First-principles data

| Compound | Case | Method | Remark | d_min(O_molecule–H_inhibitor) [angstrom] | Height of the precursor Ru atom above the topmost heavy atom of the undisturbed layer [angstrom] | net charge of the adsorbed molecule by Bader charge analysis [e] |
|---|---|---|---|---|---|---|
| bare Ru(0001) slab | tricarbonyl(trimethylenemethane)ruthenium adsorbed on a full inhibitor layer of ethanol (bound by EtOH → C2H5O* + ½ H2; 5.7 per nm²), less one molecule per cell,, simulation cell cross-section 1.57 nm² | r2SCAN+rVV10 | it binds more strongly between the inhibitors | 2.68 | 3.0 | -0.01 |